Computed values

| Formula | Case | Functional | Remark | Molecular adsorption energy (negative if bound) [eV] |
|---|---|---|---|---|
| bare Pt(111) slab | HfCl4 adsorbed on a full inhibitor layer of (dimethylamino)trimethylsilane (bound by SiMe3(NMe2) → SiC5H14N* + ½ H2; 1.8 per nm²), in-plane cell area 1.67 nm² | r²SCAN+rVV10 | not checked against measurements; it binds more strongly between the inhibitors | -0.51 |
| a-HfO2 (6.7 OH/nm²) | (cyclopentadienyl)tris(dimethylamido)hafnium adsorbed, in-plane cell area 1.19 nm² | rev-vdW-DF2//r²SCAN+rVV10 | not checked against measurements; includes a rearrangement of the surface; one patch of a glass that a learned potential made | -1.42 |
| bare W(110) slab | (cyclopentadienyl)tris(dimethylamido)hafnium adsorbed on a full inhibitor layer of 1-hexyne (bound by BuCCH → C6H9* + ½ H2; 5.4 per nm²), less one molecule per cell,, in-plane cell area 1.48 nm² | optB88-vdW//r²SCAN+rVV10 | not checked against measurements | -0.82 |
| a-SiO2 (4.1 OH/nm²) | (cyclopentadienyl)trimethoxohafnium adsorbed, in-plane cell area 1.45 nm² | r²SCAN+rVV10 | not checked against measurements; one patch of a glass that a learned potential made; the slab has a lower form | -1.45 |